Simulation summary

## CH$_3$C(CH$_3$)C(CH$_3$)CH$_3$ adsorbed on the Al/Ru termination of RuAl(110)
rev-vdW-DF2 results
ΔZPE of adsorption: -0.01 eV
net charge of the adsorbed species by Bader analysis: -0.26 e
ΔΦ$_{ads}$ at an area of 1.01 nm² per adsorbate: -0.77 eV
highest harmonic vibrational frequency of the adsorbate: 3044 1/cm